Computed values

Q: What does r²SCAN give for a Ga atom (bonded to 4 O; 3.47 Å from the defect) at an O vacancy holding one H (charge -1; as H on metal; the missing O was bonded to 2 In and 1 Ga; nearest metals Ga at 1.5 Å, In at 1.8 Å, In at 2.3 Å, Zn at 3.1 Å and Zn at 3.2 Å) in amorphous phase of InGaZnO4 (3 K/ps quench) (remark: such values missed their lab check; a learned potential made the glass; it may ionize in a larger cell; metals trap two of the electrons, and in HSE06 such forms are almost never as stable as charge +1)?
A: The quadrupole coupling C_Q of ⁷¹Ga is 3.7 MHz and the field-gradient asymmetry η is 0.76.

Task: estimate the r2SCAN+rVV10 result for the reaction O-H* + MoCp2H2 → O-MoH2(C5H5)* + CpH (MoCp2H2 = bis(cyclopentadienyl)dihydridomolybdenum) on methylated amorphous SiO2 with 2.8 Si-CH3/nm² and 1.4 OH/nm² (model of SiOCH) (1.45 nm² cell) (remark: not checked against measurements; one patch of a glass that a learned potential made; the slab may have a lower form).
Answer: reaction energy (from the separated reactants to the adsorbed products) -0.25 eV, reaction energy (from the separated reactants to the separated products) 1.25 eV, reaction energy (from the separated reactants to the separated products, with the surface annealed) 1.00 eV and desorption energy of the gaseous product 1.49 eV